DFT results

At the LAK with a full core hole on r2SCAN geometries level, an O atom (of a hydroxyl; neighbours In at 2.18 Å (which has 5 O), In at 2.18 Å (6 O), In at 2.39 Å (6 O); H at 0.976 Å; 0.98 Å from the defect) at interstitial H (charge +1; as a hydroxyl; nearest metals In at 2.5 Å, In at 2.6 Å, In at 2.7 Å, Ga at 2.8 Å and Ga at 2.8 Å) in In-Ga-O in the amorphous phase (In:Ga at. ratio 1:1) (1 eV broadening applied, energy calibrant: measured ZnO peak) (remark: not checked against measurements; a learned potential made the glass; includes a lasting rearrangement of the glass) shows an O K-edge absorption intensity at the top of peak 1 of 2 (as a cross section) of 1.37 Mb and a σ_peak (O K-edge, 2nd of 2 peaks) of 0.96 Mb.
At the r2SCAN with a full core hole level, an O atom (neighbours Ga at 1.86 Å (which has 4 O), In at 2.11 Å (5 O), In at 2.11 Å (6 O); 2.78 Å from the defect) at an O vacancy (charge +2; the missing O was bonded to 3 In and 1 Ga; nearest metals In at 2.4 Å, Ga at 2.5 Å, In at 2.5 Å, In at 2.6 Å and Ga at 3.3 Å) in In-Ga-O in the amorphous phase (In:Ga at. ratio 2:1) (1 eV broadening applied, energy calibrant: measured ZnO peak) (remark: not checked against measurements; a learned potential made the glass; includes a lasting rearrangement of the glass) shows an O K-edge absorption intensity at the top of peak 1 of 4 (as a cross section) of 1.04 Mb, a σ_peak (O K-edge, 2nd of 4 peaks) of 0.71 Mb, an O K-edge XAS peak height (absolute cross section, 3rd of 4 peaks) of 0.84 Mb and an O K-edge XAS peak cross-section (peak 4 of 4) of 0.54 Mb.
According to r2SCAN with half a core hole, an O atom (neighbours Ga at 1.89 Å (which has 5 O), Ga at 1.95 Å (6 O), Ga at 2.02 Å (5 O)) in amorphous In-Ga oxide (In:Ga = 1:5) (defect-free, quenched sample 8, 1 eV broadening, energy scale calibrated to ZnO's measured peak) (remark: not checked against measurements; a learned potential made the glass) has an O K-edge absorption intensity at the top of peak 1 of 5 (as a cross section) of 1.20 Mb, a σ_peak (O K-edge, 2nd of 5 peaks) of 0.87 Mb, an O K-edge XAS peak height (absolute cross section, 3rd of 5 peaks) of 0.91 Mb, an O K-edge XAS peak cross-section (peak 4 of 5) of 0.78 Mb and an O K-edge XAS peak cross-section (peak 5 of 5) of 0.63 Mb.
According to r2SCAN with half a core hole, an O atom (neighbours Zn at 2.06 Å (which has 4 O), In at 2.12 Å (5 O), In at 2.16 Å (5 O), In at 2.52 Å (6 O); 1.9 Å from the defect) at an O vacancy (charge +2; the missing O was bonded to 3 In; nearest metals In at 1.9 Å, In at 2.2 Å, In at 2.5 Å, In at 3.0 Å and In at 3.2 Å) in In-Zn-O in the amorphous phase (In:Zn at. ratio 2:1) (1 eV broadening applied, energy calibrant: measured ZnO peak) (remark: not checked against measurements; a learned potential made the glass) has an O K-edge absorption intensity at the top of peak 1 of 4 (as a cross section) of 0.85 Mb, a σ_peak (O K-edge, 2nd of 4 peaks) of 1.03 Mb, an O K-edge XAS peak height (absolute cross section, 3rd of 4 peaks) of 0.50 Mb and an O K-edge XAS peak cross-section (peak 4 of 4) of 0.48 Mb.
According to LAK with a full core hole on r2SCAN geometries, an O atom (neighbours Zn at 2.04 Å (which has 4 O), In at 2.11 Å (5 O), In at 2.15 Å (6 O), In at 2.20 Å (5 O)) in amorphous InGaZnO4 of low density (4.75 g/cm³) (defect-free, quenched sample 5, 1 eV broadening, energy scale calibrated to ZnO's measured peak) (remark: not checked against measurements; a learned potential made the glass) has an O K-edge absorption intensity at the top of peak 1 of 4 (as a cross section) of 0.90 Mb, a σ_peak (O K-edge, 2nd of 4 peaks) of 0.74 Mb, an O K-edge XAS peak height (absolute cross section, 3rd of 4 peaks) of 0.69 Mb and an O K-edge XAS peak cross-section (peak 4 of 4) of 0.35 Mb.
According to r2SCAN with half a core hole, an O atom (of a hydroxyl; neighbours Ga at 1.92 Å (which has 4 O), Ga at 1.95 Å (5 O); H at 0.993 Å; 0.99 Å from the defect) at interstitial H (charge +1; as a hydroxyl; nearest metals Ga at 2.3 Å, Ga at 2.4 Å, Ga at 2.7 Å, Ga at 2.9 Å and Ga at 3.0 Å) in Ga-Zn-O in the amorphous phase (Ga:Zn at. ratio 5:1) (1 eV broadening applied, energy calibrant: measured ZnO peak) (remark: not checked against measurements; a learned potential made the glass) has an O K-edge absorption intensity at the top of peak 1 of 3 (as a cross section) of 0.72 Mb, a σ_peak (O K-edge, 2nd of 3 peaks) of 1.48 Mb and an O K-edge XAS peak height (absolute cross section, 3rd of 3 peaks) of 1.23 Mb.
According to LAK with a full core hole on r2SCAN geometries, an O atom (of a hydroxyl; neighbours Ga at 1.95 Å (which has 5 O), Zn at 1.97 Å (4 O); H at 0.990 Å; 0.99 Å from the defect) at interstitial H (charge +1; as a hydroxyl; nearest metals Zn at 2.2 Å, Zn at 2.6 Å, Ga at 2.7 Å, Ga at 2.8 Å and In at 2.9 Å) in amorphous In-Ga-Zn-O (In:Ga:Zn = 1:2:1) (1 eV broadening applied, energy calibrant: measured ZnO peak) (remark: not checked against measurements; a learned potential made the glass) has an O K-edge absorption intensity at the top of peak 1 of 2 (as a cross section) of 1.05 Mb and a σ_peak (O K-edge, 2nd of 2 peaks) of 1.18 Mb.
At the r2SCAN with a full core hole level, the mean spectrum of 8 random O atoms in amorphous In-Zn oxide (In:Zn = 1:5) (defect-free, quenched sample 4, 1 eV broadening, energy scale calibrated to ZnO's measured peak) (remark: not checked against measurements; a learned potential made the glass) shows an O K-edge absorption intensity at the top of peak 1 of 2 (as a cross section) of 0.92 Mb and a σ_peak (O K-edge, 2nd of 2 peaks) of 0.74 Mb.
At the LAK with a full core hole on r2SCAN geometries level, an O atom (neighbours Zn at 1.87 Å (which has 4 O), Zn at 1.91 Å (4 O), Zn at 2.01 Å (4 O), Zn at 2.02 Å (4 O)) in Ga-Zn-O in the amorphous phase (Ga:Zn at. ratio 1:5) (defect-free quenched configuration #6, spectral broadening 1 eV, measured ZnO peak used as the energy calibration standard) (remark: not checked against measurements; a learned potential made the glass) shows an O K-edge absorption intensity at the top of peak 1 of 2 (as a cross section) of 1.09 Mb and a σ_peak (O K-edge, 2nd of 2 peaks) of 0.48 Mb.
According to r2SCAN with half a core hole, an O atom (neighbours In at 2.14 Å (which has 5 O), In at 2.17 Å (6 O), In at 2.26 Å (6 O), In at 2.40 Å (6 O)) in In-Ga-O in the amorphous phase (In:Ga at. ratio 3:1) (defect-free quenched configuration #4, spectral broadening 1 eV, measured ZnO peak used as the energy calibration standard) (remark: not checked against measurements; a learned potential made the glass) has an O K-edge absorption intensity at the top of peak 1 of 2 (as a cross section) of 1.03 Mb and a σ_peak (O K-edge, 2nd of 2 peaks) of 1.19 Mb.
At the r2SCAN with half a core hole level, an O atom (neighbours In at 2.13 Å (which has 5 O), In at 2.16 Å (5 O), In at 2.23 Å (6 O), In at 2.27 Å (6 O); 2.84 Å from the defect) at an O vacancy (charge 0; the missing O was bonded to 1 In, 1 Ga and 1 Zn; nearest metals Ga at 1.7 Å, Zn at 1.7 Å, In at 2.2 Å, In at 3.0 Å and Zn at 3.3 Å) in amorphous In-Ga-Zn-O (In:Ga:Zn = 2:1:3) (1 eV broadening applied, energy calibrant: measured ZnO peak) (remark: not checked against measurements; a learned potential made the glass) shows an O K-edge absorption intensity at the top of peak 1 of 2 (as a cross section) of 0.89 Mb and a σ_peak (O K-edge, 2nd of 2 peaks) of 1.29 Mb.
According to r2SCAN with half a core hole, an O atom (neighbours Ga at 1.82 Å (which has 4 O), Zn at 1.89 Å (3 O), Ga at 1.89 Å (4 O); 2.89 Å from the defect) at an O vacancy (charge +2; the missing O was bonded to 2 Ga and 2 Zn; nearest metals Ga at 1.9 Å, Zn at 2.2 Å, Zn at 2.3 Å, Ga at 3.3 Å and Zn at 3.6 Å) in amorphous Ga-Zn oxide (Ga:Zn = 1:1) (1 eV broadening, energy scale calibrated to ZnO's measured peak) (remark: not checked against measurements; a learned potential made the glass; includes a lasting rearrangement of the glass) has an oxygen K-shell absorption cross-section σ at the spectrum's only peak of 1.16 Mb.
According to r2SCAN with half a core hole, an O atom (neighbours In at 2.03 Å (which has 5 O), In at 2.10 Å (6 O), In at 2.12 Å (6 O)) in amorphous In-Ga-Zn-O (In:Ga:Zn = 2:1:1) (defect-free quenched configuration #6, spectral broadening 1 eV, measured ZnO peak used as the energy calibration standard) (remark: not checked against measurements; a learned potential made the glass) has an O K-edge absorption intensity at the top of peak 1 of 3 (as a cross section) of 1.24 Mb, a σ_peak (O K-edge, 2nd of 3 peaks) of 0.96 Mb and an O K-edge XAS peak height (absolute cross section, 3rd of 3 peaks) of 0.49 Mb.
At the r2SCAN with half a core hole level, an O atom (neighbours Zn at 2.00 Å (which has 4 O), Zn at 2.00 Å (5 O), In at 2.08 Å (5 O), Ga at 2.15 Å (5 O)) in amorphous In-Ga-Zn oxide (In:Ga:Zn = 1:1:4) (defect-free, quenched sample 6, 1 eV broadening, energy scale calibrated to ZnO's measured peak) (remark: not checked against measurements; a learned potential made the glass) shows an O K-edge absorption intensity at the top of peak 1 of 3 (as a cross section) of 1.03 Mb, a σ_peak (O K-edge, 2nd of 3 peaks) of 0.76 Mb and an O K-edge XAS peak height (absolute cross section, 3rd of 3 peaks) of 0.53 Mb.
At the r2SCAN with half a core hole level, an O atom (neighbours In at 2.05 Å (which has 5 O), In at 2.16 Å (5 O), In at 2.17 Å (6 O)) in amorphous In-Ga-Zn-O (In:Ga:Zn = 2:3:1) (defect-free quenched configuration #8, spectral broadening 1 eV, measured ZnO peak used as the energy calibration standard) (remark: not checked against measurements; a learned potential made the glass) shows an O K-edge absorption intensity at the top of peak 1 of 3 (as a cross section) of 1.01 Mb, a σ_peak (O K-edge, 2nd of 3 peaks) of 1.13 Mb and an O K-edge XAS peak height (absolute cross section, 3rd of 3 peaks) of 0.77 Mb.
According to r2SCAN with half a core hole, an O atom (neighbours Zn at 1.94 Å (which has 5 O), In at 2.09 Å (5 O), In at 2.19 Å (6 O), In at 2.19 Å (6 O)) in In-Zn-O in the amorphous phase (In:Zn at. ratio 1:1) (defect-free quenched configuration #3, spectral broadening 1 eV, measured ZnO peak used as the energy calibration standard) (remark: not checked against measurements; a learned potential made the glass) has an O K-edge absorption intensity at the top of peak 1 of 3 (as a cross section) of 0.97 Mb, a σ_peak (O K-edge, 2nd of 3 peaks) of 1.31 Mb and an O K-edge XAS peak height (absolute cross section, 3rd of 3 peaks) of 0.33 Mb.